Simulation summary

When Ce<sub>3</sub>NiPt<sub>2</sub>In<sub>3</sub> [No. 189] is calculated with r²SCAN, the nearest-neighbour Ni–In distance is 2.70 Å, the nearest-neighbour Pt–In distance is 2.99 Å and the nearest-neighbour Ce–Pt distance is 3.04 Å. When ZrTa<sub>5</sub>Nb<sub>6</sub> [No. 71] is calculated with r²SCAN, the nearest-neighbour Ta–Nb distance is 2.81 Å and the nearest-neighbour Zr–Nb distance is 2.93 Å. We ran r²SCAN on Ca2N2F [C2/c] and found that its shortest N–N bond length is 1.33 Å, its nearest-neighbour Ca–N distance is 2.26 Å and its nearest-neighbour Ca–F distance is 2.37 Å. When MgCuGa [No. 74] is calculated with r²SCAN, the nearest-neighbour Cu–Ga distance is 2.52 Å and the nearest-neighbour Mg–Cu distance is 2.87 Å.